DFT results

| Crystal | Case | Theory | Remark | Result |
|---|---|---|---|---|
| O-vacancy defect in a-In-Ga-Zn-O of metal composition In:Ga:Zn = 3:1:1 (atomic) | number of atoms: 168, sample index: 2 | DD-PBE0 + transition-state theory with r2SCAN prefactors | a learned potential made the glass; not checked against measurements | log10 of the Arrhenius prefactor of the diffusivity in cm²/s for charge +2 between 100 and 400 °C -1.7 |
| interstitial H in a non-crystalline In-Ga-Zn mixed oxide (In:Ga:Zn = 1:3:6 by moles of metal) | number of atoms: 154, sample index: 1 | DD-PBE0 + transition-state theory with r2SCAN prefactors | a learned potential made the glass; the activation energy is too high, to judge by measurements | log10 of the Arrhenius prefactor of the diffusivity in cm²/s for charge +1 between 100 and 400 °C -1.6 |
| H interstitial in amorphous Ga-Zn-O (Ga:Zn = 1:1) | number of atoms: 162, sample index: 7 | r2SCAN + transition-state theory | a learned potential made the glass; the activation energy is too high, to judge by measurements | log10 of the Arrhenius prefactor of the diffusivity in cm²/s for charge +1 between 100 and 400 °C -1.9 |
| interstitial H in a non-crystalline In-Ga-Zn mixed oxide (In:Ga:Zn = 3:1:2 by moles of metal) | number of atoms: 168, sample index: 7 | HSE06 (relaxed in HSE06) + transition-state theory with r2SCAN prefactors | a learned potential made the glass; the activation energy is too high, to judge by measurements | log10 of the Arrhenius prefactor of the diffusivity in cm²/s for charge +1 between 100 and 400 °C -0.7 |